Computed values

## orthorhombic YGaTe3 (space group Ama2, No. 40)
HSE06 + SOC results
intrinsic carrier concentration n_i at T = 600 K: 6.2e+15 cm^-3
intrinsic carrier concentration n_i at T = 900 K: 2e+17 cm^-3

## CdZn3Se4 (space group P-4m2)
r²SCAN + SOC results
intrinsic carrier concentration n_i at T = 900 K: 2.3e+15 cm^-3

## tetragonal AgCuIn2Se4 (space group I-4, No. 82)
r²SCAN + SOC results
remark: The undoped crystal's own electrons and holes change the coefficient by 10 μV/K or more up to 10¹⁸ per cm³ at 300 K, up to 10¹⁹ at 600 K and up to 10²⁰ at 900 K, and the second set's often at heavier doping and lower temperature too. Those values, of which some even have their sign reversed, hang on the gap, and on giving electrons and holes the same relaxation time. r2SCAN usually makes a gap too narrow. HSE06 gives these bands a gap of 0.77 eV
intrinsic carrier concentration n_i at T = 300 K: 2e+17 cm^-3
intrinsic carrier concentration n_i at T = 600 K: 2.2e+18 cm^-3
intrinsic carrier concentration n_i at T = 900 K: 7.4e+18 cm^-3

## orthorhombic Cs2Te2 (space group Pbam, No. 55)
HSE06 + SOC results
intrinsic carrier concentration n_i at T = 900 K: 5.8e+15 cm^-3

## BaCuP (space group P63/mmc)
HSE06 + SOC results
intrinsic carrier concentration n_i at T = 300 K: 1e+19 cm^-3
intrinsic carrier concentration n_i at T = 600 K: 3e+19 cm^-3
intrinsic carrier concentration n_i at T = 900 K: 5.9e+19 cm^-3

## orthorhombic Ba2Ge (space group Pnma, No. 62)
r²SCAN + SOC results
remark: The undoped crystal's own electrons and holes change the coefficient by 10 μV/K or more up to 10¹⁸ per cm³ at 300 K, up to 10¹⁹ at 600 K and up to 10²⁰ at 900 K, and the second set's often at heavier doping and lower temperature too. Those values, of which some even have their sign reversed, hang on the gap, and on giving electrons and holes the same relaxation time. r2SCAN usually makes a gap too narrow. HSE06 gives these bands a gap of 0.33 eV
intrinsic carrier concentration n_i at T = 300 K: 2.1e+17 cm^-3
intrinsic carrier concentration n_i at T = 600 K: 4.4e+18 cm^-3
intrinsic carrier concentration n_i at T = 900 K: 2e+19 cm^-3

## monoclinic CaZnAs (space group C2/m, No. 12)
HSE06 + SOC results
intrinsic carrier concentration n_i at T = 600 K: 3e+16 cm^-3
intrinsic carrier concentration n_i at T = 900 K: 7.5e+17 cm^-3

## monoclinic SbTeI (space group C2/m, No. 12)
r²SCAN + SOC results
remark: The undoped crystal's own electrons and holes change the coefficient by 10 μV/K or more up to 10¹⁹ per cm³ at 900 K, and the second set's often at heavier doping and lower temperature too. Those values hang on the gap, and on giving electrons and holes the same relaxation time. r2SCAN usually makes a gap too narrow. HSE06 gives these bands a gap of 1.04 eV
intrinsic carrier concentration n_i at T = 600 K: 2.7e+16 cm^-3
intrinsic carrier concentration n_i at T = 900 K: 7.7e+17 cm^-3

## monoclinic Cd2Sn2Sb3P (space group C2, No. 5)
HSE06 + SOC results
intrinsic carrier concentration n_i at T = 300 K: 5.6e+15 cm^-3
intrinsic carrier concentration n_i at T = 600 K: 2.5e+17 cm^-3
intrinsic carrier concentration n_i at T = 900 K: 1.3e+18 cm^-3

## monoclinic NbSeCl3 (space group P2/c, No. 13)
HSE06 + SOC results
intrinsic carrier concentration n_i at T = 900 K: 5.3e+15 cm^-3

## Ca2PtSnO6 (space group P21/c)
r²SCAN + SOC results
intrinsic carrier concentration n_i at T = 900 K: 2.9e+16 cm^-3

## rhombohedral InGa5As4 (space group R3m, No. 160)
r²SCAN + SOC results
remark: The undoped crystal's own electrons and holes change the coefficient by 10 μV/K or more up to 10²⁰ per cm³ at 300 K, up to 10²⁰ at 600 K and up to 10²⁰ at 900 K, and the second set's often at heavier doping and lower temperature too. Those values, of which some even have their sign reversed, hang on the overlap, and on giving electrons and holes the same relaxation time. r2SCAN can close a real gap. HSE06 gives these bands no gap
intrinsic carrier concentration n_i at T = 300 K: 1.9e+21 cm^-3
intrinsic carrier concentration n_i at T = 600 K: 1.9e+21 cm^-3
intrinsic carrier concentration n_i at T = 900 K: 1.9e+21 cm^-3

## orthorhombic Ca3LaP2N (space group Immm, No. 71)
HSE06 + SOC results
intrinsic carrier concentration n_i at T = 900 K: 9.4e+15 cm^-3

## hexagonal ErH3
r²SCAN + SOC results
remark: The undoped crystal's own electrons and holes change the coefficient by 10 μV/K or more up to 10¹⁹ per cm³ at 300 K, up to 10²⁰ at 600 K and up to 10²⁰ at 900 K, and the second set's often at heavier doping and lower temperature too. Those values hang on the gap, and on giving electrons and holes the same relaxation time. r2SCAN can close a real gap. In the DFT code and without spin-orbit coupling, HSE06 gives these bands a gap of 0.15 eV
intrinsic carrier concentration n_i at T = 300 K: 1.3e+19 cm^-3
intrinsic carrier concentration n_i at T = 600 K: 2.7e+19 cm^-3
intrinsic carrier concentration n_i at T = 900 K: 4.2e+19 cm^-3

## monoclinic KCu3Te2 (space group C2/m, No. 12)
HSE06 + SOC results
intrinsic carrier concentration n_i at T = 900 K: 2e+16 cm^-3

## BaAsF (space group Cmcm)
HSE06 + SOC results
intrinsic carrier concentration n_i at T = 300 K: 1.4e+21 cm^-3
intrinsic carrier concentration n_i at T = 600 K: 1.4e+21 cm^-3
intrinsic carrier concentration n_i at T = 900 K: 1.4e+21 cm^-3

## Cd2ZnSe2S (space group Cmc21)
r²SCAN + SOC results
intrinsic carrier concentration n_i at T = 900 K: 2.9e+15 cm^-3

## BaAu2SnS4 (space group C2221)
r²SCAN + SOC results
remark: The undoped crystal's own electrons and holes change the coefficient by 10 μV/K or more up to 10¹⁸ per cm³ at 900 K, and the second set's often at heavier doping and lower temperature too. Those values hang on the gap, and on giving electrons and holes the same relaxation time. r2SCAN usually makes a gap too narrow. HSE06 gives these bands a gap of 1.40 eV
intrinsic carrier concentration n_i at T = 600 K: 2.9e+15 cm^-3
intrinsic carrier concentration n_i at T = 900 K: 1.3e+17 cm^-3

## CuHg2AlSe4 (space group I-4)
r²SCAN + SOC results
remark: The undoped crystal's own electrons and holes change the coefficient by 10 μV/K or more up to 10¹⁸ per cm³ at 300 K, up to 10¹⁹ at 600 K and up to 10²⁰ at 900 K, and the second set's often at heavier doping and lower temperature too. Those values, of which some even have their sign reversed, hang on the gap, and on giving electrons and holes the same relaxation time. r2SCAN usually makes a gap too narrow. HSE06 gives these bands a gap of 0.82 eV
intrinsic carrier concentration n_i at T = 300 K: 1.5e+17 cm^-3
intrinsic carrier concentration n_i at T = 600 K: 2e+18 cm^-3
intrinsic carrier concentration n_i at T = 900 K: 7.5e+18 cm^-3

## tetragonal Ag2CdGeS4 (space group I-42m, No. 121)
r²SCAN + SOC results
remark: The undoped crystal's own electrons and holes change the coefficient by 10 μV/K or more up to 10¹⁸ per cm³ at 900 K, and the second set's often at heavier doping and lower temperature too. Those values hang on the gap, and on giving electrons and holes the same relaxation time. r2SCAN usually makes a gap too narrow. HSE06 gives these bands a gap of 1.63 eV
intrinsic carrier concentration n_i at T = 600 K: 4.2e+15 cm^-3
intrinsic carrier concentration n_i at T = 900 K: 1.9e+17 cm^-3

## monoclinic CaY2Te4 (space group P2/m, No. 10)
HSE06 + SOC results
intrinsic carrier concentration n_i at T = 600 K: 4.3e+15 cm^-3
intrinsic carrier concentration n_i at T = 900 K: 1.8e+17 cm^-3

## tetragonal DyIrSi3 (space group I4mm, No. 107)
r²SCAN + SOC results
remark: The undoped crystal's own electrons and holes change the coefficient by 10 μV/K or more up to 10²¹ per cm³ at 300 K, up to 10²¹ at 600 K and up to 10²¹ at 900 K, and the second set's often at heavier doping and lower temperature too. Those values hang on the overlap, and on giving electrons and holes the same relaxation time. In the DFT code and without spin-orbit coupling, HSE06 gives these bands no gap
intrinsic carrier concentration n_i at T = 300 K: 3.4e+21 cm^-3
intrinsic carrier concentration n_i at T = 600 K: 3.4e+21 cm^-3
intrinsic carrier concentration n_i at T = 900 K: 3.5e+21 cm^-3

## trigonal Mg4CdTe5 (space group P3m1, No. 156)
r²SCAN + SOC results
intrinsic carrier concentration n_i at T = 900 K: 1.2e+14 cm^-3

## orthorhombic Ca3SnF2 (space group Cmcm, No. 63)
HSE06 + SOC results
intrinsic carrier concentration n_i at T = 900 K: 5.1e+16 cm^-3